The (1 1 0) face of LiPdH [P4/mmm, no. 123] (film thickness 21.4 Å) was studied in DFT-PBEsol, where its surface formation energy equals 1.12 J/m². Ti7CN6 [C2/m, no. 12] was studied in MS0, where its D(E) averaged from about 0.4 eV below to about 0.4 eV above EF equals 0.380 states/eV per atom. SrAg3Ga9 [P-1, no. 2] was studied in r2SCAN-L, where its D(E) averaged from about 0.4 eV below to about 0.4 eV above EF equals 0.339 states/eV per atom. A neutral Ta interstitial in LuTaO4 [P21/c] (48-atom cell) was studied in DFT-HSE06, where its largest host-atom relaxation distance equals 0.513 Å.